Simulation summary

Q: What does MACE-MPA-0+D3(BJ) (machine-learned potential) give for L12 Pd3Sn (+1% uniaxial strain along [111])?
A: The strain energy is 1.025 meV atom⁻¹ and the uniaxial stress σ (positive in tension) is 2.037 GPa.

Task: estimate the PBEsol+D3(BJ) result for anatase TiO2 [I41/amd] (+1% biaxial strain in the (001) plane).
Answer: strain energy 2.082 meV atom⁻¹ and average in-plane stress (tensile positive) 3.048 GPa